* zinc-blende indium monophosphide, phosphorus-site oxygen paired with phosphorus-site sulfur, charge +1, spin 1/2, about Cs symmetry, nucleus: In with 1 O at 2.31 Å and 3 P at 2.56 to 2.58 Å, 3.73 Å from the atom with the most spin: HSE06 hybrid DFT (remark: this charge is never the stable one; the isotropic part lacks core polarization) ¹¹⁵In hyperfine A-tensor eigenvalue with the smallest absolute value 382 MHz, ¹¹⁵In A-tensor principal component (middle in magnitude) 382 MHz, ¹¹⁵In hyperfine A-tensor eigenvalue with the largest absolute value 451 MHz
* c-diindium trioxide, indium-site germanium paired with indium-site magnesium, charge +1, spin 1/2, on the In site with 6 O at a mean 2.18 Å and the In site with 6 O at a mean 2.19 Å, about C1 symmetry, nucleus: In with 5 O at 2.09 to 2.19 Å, 2.6 Å from the atom with the most spin: HSE06 hybrid DFT (remark: a lower, rearranged state exists; the isotropic part lacks core polarization) ¹¹⁵In hyperfine A-tensor eigenvalue with the smallest absolute value -185 MHz, ¹¹⁵In A-tensor principal component (middle in magnitude) -188 MHz, ¹¹⁵In hyperfine A-tensor eigenvalue with the largest absolute value -190 MHz